First-principles data

Within r²SCAN+rVV10, LaTe₂ (Pma2) is found to have an Im ε_inter at ħω = 0.5 eV of 1.8, an Im ε_inter at ħω = 0.75 eV of 42, an Im ε_inter at ħω = 1 eV of 41, an Im ε_inter at ħω = 1.25 eV of 16, an Im ε_inter at ħω = 1.5 eV of 9.0 and an Im ε_inter at ħω = 2 eV of 5.8.